First-principles data

DD-r2SCAN predicts that a Nb–Sr defect pair (Nb(Hf)–Sr(Hf)) in monoclinic hafnia (P21/c) (lowest-energy structure taken separately for each charge) (remark: the supercell may bias an open shell's anisotropy; not checked against measurements) has a minimum principal component of the elastic dipole tensor, charge state -2, Fermi level at the valence band maximum (positive for expansion) of 10.6 eV, a middle principal elastic dipole moment at charge -2, Fermi level at VBM (sign convention: positive expands the crystal) of 16.0 eV and a P1 in the -2 charge state for EF = Ev (elastic dipole principal values ordered P1 ≥ P2 ≥ P3, positive for dilatation of the crystal) of 25.0 eV.
HSE predicts that a Be–P defect pair (Be(Si)–P(Si)) in 4H-silicon carbide (lowest-energy structure taken separately for each charge) (remark: not checked against measurements) has a P_min (q = 0), lowest principal value of the elastic dipole tensor Pij (P > 0 for expansion) of -6.3 eV, an intermediate principal elastic dipole component, charge 0 (sign convention: positive = expansive) of -3.8 eV and a maximum eigenvalue of the elastic dipole tensor Pij for q = 0 (positive = expansive) of -2.9 eV.
HSE predicts that a C–Fe defect pair (C(O)–Fe(Ga)) in β-gallium(III) oxide (C2/m) (lowest-energy structure taken separately for each charge) (remark: the pair may not be bound; the supercell may bias an open shell's anisotropy; not checked against measurements) has a P_min (q = 0), lowest principal value of the elastic dipole tensor Pij (P > 0 for expansion) of -4.1 eV, an intermediate principal elastic dipole component, charge 0 (sign convention: positive = expansive) of 10.6 eV and a maximum eigenvalue of the elastic dipole tensor Pij for q = 0 (positive = expansive) of 13.4 eV.
HSE gives a Ge–Sc defect pair (Ge(Al)–Sc(Al)) in wurtzite aluminum nitride (P63mc) (lowest-energy structure taken separately for each charge) (remark: not checked against measurements) a minimum principal component of the elastic dipole tensor, charge state +1, Fermi level at the valence band maximum (positive for expansion) of 7.4 eV, a middle principal elastic dipole moment at charge +1, Fermi level at VBM (sign convention: positive expands the crystal) of 8.7 eV and a P1 in the +1 charge state for EF = Ev (elastic dipole principal values ordered P1 ≥ P2 ≥ P3, positive for dilatation of the crystal) of 13.1 eV.
HSE predicts that a N–Ta defect pair (N(O)–Ta(Hf)) in HZO (Pc) (alloy with ordered site occupancies, energetically preferred defect structure taken separately for each charge) (remark: not checked against measurements) has a P_min (q = 0), lowest principal value of the elastic dipole tensor Pij (P > 0 for expansion) of -3.9 eV, an intermediate principal elastic dipole component, charge 0 (sign convention: positive = expansive) of -2.0 eV and a maximum eigenvalue of the elastic dipole tensor Pij for q = 0 (positive = expansive) of -1.5 eV.
DD-r2SCAN predicts that La on Zr's site next to Nb on Zr's site in monoclinic ZrO2 (P21/c) (in its lowest form at each charge) (remark: the pair may not be bound; the supercell may bias an open shell's anisotropy; not checked against measurements) has a minimum principal component of the elastic dipole tensor, charge state -2, Fermi level at the valence band maximum (positive for expansion) of 13.7 eV, a middle principal elastic dipole moment at charge -2, Fermi level at VBM (sign convention: positive expands the crystal) of 19.6 eV and a P1 in the -2 charge state for EF = Ev (elastic dipole principal values ordered P1 ≥ P2 ≥ P3, positive for dilatation of the crystal) of 28.0 eV.
GGA-PBEsol gives a Se–vacancy defect pair (Se(As)–Vac(As)) in zinc-blende gallium(III) arsenide (lowest-energy structure on the migration pathway) (remark: the pair may not be bound; a rival form or path lies close; the same calculation in r2SCAN missed its lab check) a minimum principal component of the elastic dipole tensor, charge state +2, Fermi level at the valence band maximum (positive for expansion) of -7.2 eV, a middle principal elastic dipole moment at charge +2, Fermi level at VBM (sign convention: positive expands the crystal) of 0.1 eV and a P1 in the +2 charge state for EF = Ev (elastic dipole principal values ordered P1 ≥ P2 ≥ P3, positive for dilatation of the crystal) of 2.0 eV.
DD-r2SCAN gives a Se–N defect pair (Se(Si)–N(i)) in diamond cubic silicon (Fd-3m) (lowest-energy structure taken separately for each charge) a minimum principal component of the elastic dipole tensor, charge state +1, Fermi level at the valence band maximum (positive for expansion) of 2.8 eV, a middle principal elastic dipole moment at charge +1, Fermi level at VBM (sign convention: positive expands the crystal) of 4.3 eV and a P1 in the +1 charge state for EF = Ev (elastic dipole principal values ordered P1 ≥ P2 ≥ P3, positive for dilatation of the crystal) of 20.7 eV.